First-principles data

## Ag2BiSbSe4 (space group Imma), (110) slab, 11.4 Å film
hybrid DFT (HSE06) results
E_vac − E_CBM: 3.63 eV

## TaNbAsP (space group Cc), Ge at the As position (site 1 of 2), 1 in 8
DFT (r2SCAN) results
substitution energy: 1.13 eV

## Ti8C4O3 (space group C2/m), neutral interstitial C, 30-atom cell, from the pure elements
hybrid DFT (HSE06) results
remark: doubtful: it includes the strain energy of another functional's geometry
formation enthalpy: -1.88 eV

## W2As3 (space group C2/m), Zn at the W position (8-fold site), 1 in 12
PET-MAD-S 1.6 (machine-learned potential) results
substitution energy: 1.42 eV

## CrSb3S8 (space group R-3m), sheet, 1 layer
hybrid DFT (HSE06) results
density of states N(E) averaged over approximately EF ± 0.2 eV: 0.218 states/eV per atom
spin polarization near the Fermi level: -8.99 %
largest local magnetic moment (spin contribution): 2.768 μ_B

## HfTaIr6 (space group Fm-3m)
PET-MAD-S 1.6 (machine-learned potential) results
compression modulus: 260 GPa

## TaOI2, neutral vacancy on the Ta sublattice in a sheet, 32-atom cell
hybrid DFT (HSE06) results
E_vac − E_VBM: 5.40 eV

## ZrAu (space group P4/nmm), (110) slab, 12.4 Å film
r2SCAN+SOC results
remark: doubtful: it includes the strain energy of another functional's geometry
surface energy: 1.52 J m-2

## Y3RhPd2InSn2 (space group Cm)
HISS results
density of states N(E) averaged over approximately EF ± 0.4 eV: 0.380 states/eV per atom

## LaYAgAl (space group P4mm), (110) slab, 10.1 Å film
v2-sregTM results
work function Φ: 3.19 eV

## Li4Sr4BiSb3 (space group I4mm)
hybrid DFT (HSE06) results
mean atomic volume: 28.1 Å3/atom

## TaWCN (space group P-6m2), (11-20) slab, 7.3 Å film
MGGAC results
density of states N(E) averaged over approximately EF ± 0.2 eV: 0.505 states/eV per atom

## Y3IrPdAgIn3 (space group P3), Mg at the In position, 1 in 9
DFT (r2SCAN) results
density of states N(E) averaged over approximately EF ± 0.4 eV: 0.525 states/eV per atom

## In4AsPSb2 (space group I-4)
DFT (LDA) results
E_f: -0.14 eV atom⁻¹

## Zn2OS (space group I-42d), (110) surface, 8.7 Å film
HSE12 results
E_vac − E_CBM: 3.59 eV

## MnFeAl2 (space group I-4m2), (100) slab, 5.4 Å film
DFT (LDA) results
remark: doubtful: it includes the strain energy of another functional's geometry
surface energy: 2.40 J m-2

## Mo4SSe6Te (space group Pm), neutral Mo vacancy (site 4 of 4), 24-atom cell, from the pure elements
r2SCAN+D3(BJ) results
remark: doubtful: the cell, or its vacuum, may be too small for this result
formation enthalpy: 5.26 eV

## BaSb3 (space group C2/m), Ge at the Sb position (3-fold site), 1 in 24
DFT (LDA) results
remark: doubtful: it includes the strain energy of another functional's geometry
substitution energy: 0.13 eV

## Ag2CdGeSe3Te (space group Cm), (010) slab, 4.2 Å film
HISS results
computed minimum direct band gap: 2.833 eV

## Y4Ag3Zn (space group P4/mmm), (110) slab, 12.6 Å film
HISS results
computed energy gap: 0.00 eV

## Ca2MnO4 (space group Pbam)
PBEsol+U results
total magnetic moment per atom: 0.43 μB per atom

## Mg3HgSe4 (space group Cm)
DFT-PBEsol results
reciprocal of the direction-averaged inverse hole effective mass: 0.246 mₑ

## TaW2SnS8 (space group Imm2)
r2SCAN+rVV10 results
density of states N(E) averaged over approximately EF ± 0.4 eV: 0.202 states/eV per atom

## In2TeSe (space group P63mc)
GW (G0W0 from r2SCAN) results
computed energy gap: 1.09 eV

## Y2IrNi (space group Fm-3m), neutral Y vacancy, 32-atom cell
hybrid DFT (HSE06) results
density of states N(E) averaged over approximately EF ± 0.4 eV: 0.396 states/eV per atom

## TiGaF6 (space group R-3), neutral Cu in an interstitial position, 32-atom cell
MVS results
spin polarization near the Fermi level: 99.91 %
total magnetic moment per cell: 3 μ_B
largest local magnetic moment (spin contribution): 0.845 μ_B

## YSc2InN4 (space group C2/m)
DFT-PBEsol results
unit-cell edge length a: 10.85 Å
b-axis length: 3.277 Å
c-axis lattice parameter: 5.621 Å
ρ: 5.891 g/cm³
nearest-neighbor distance averaged over all atoms: 2.272 Å
cell angle beta (conventional cell): 99.49 deg

## Mg3Ir2PdIn3 (space group P-62m)
DFT-PBEsol results
lowest zone-center optical phonon frequency (negative if imaginary): 67.89 cm^-1

## GeS2 (space group Fdd2), (010) surface, 9.4 Å film
optB88-vdW results
remark: doubtful: it includes the strain energy of another functional's geometry
surface energy: 0.35 J m-2

## CsMg4Bi3 (space group P4/mmm), Zn at the Mg position, 1 in 16
AM05 results
remark: doubtful: it includes the strain energy of another functional's geometry
substitution energy: 0.76 eV

## Ga4Al2P3Sb3 (space group P3m1), neutral vacancy on the Al sublattice (next to 3 P and 1 Sb), 36-atom cell, from the pure elements
DFT (r2SCAN) results
remark: doubtful
formation enthalpy: 3.46 eV

## double perovskite Ba2CaTeO6, (110) slab, 5.9 Å film
DFT-PBEsol results
E_vac − E_VBM: 5.13 eV